GGA-PBEsol predicts that a (100)-oriented RuZn3 surface (I4/mmm, no. 139) (t_film = 9.3 Å) has a surface energy of 1.9 J/m².